DFT results

r2SCAN meta-GGA run on alpha-O4TeV, ε_biax = +1.5% in the (100) plane finished: longest distance from V to its first shell of neighbours = 2.100 Å, strain normal to the (100) plane = -1.075 %
HSE06 hybrid DFT run on tetragonal AgAu2Sn [P4/mmm] finished: computed band gap = 0.00 eV
DFT (PBEsol) run on hexagonal AlC2GeNb4 [P-6m2] (remark: without LO-TO splitting) finished: top optical phonon = 640 cm⁻¹
DFT-LDA run on triclinic C20Cl14N4 [P-1], under 3 GPa pressure finished: volume = 13.8 Å³ per atom
r2SCAN meta-GGA run on hexagonal BiCl5 [P63/mmc] finished: computed smallest direct gap = 0.931 eV
r2SCAN meta-GGA run on Pt2ZnSn4 [R-3m] finished: density of states within about 0.2 eV of the Fermi level = 0.343 states/eV per atom
HSE06 hybrid DFT run on rhombohedral Ag3AsO3 [R3c] finished: computed smallest direct gap = 3.181 eV
WC run on hexagonal HgSSeZn [P63mc] finished: volume = 23.9 Å³ per atom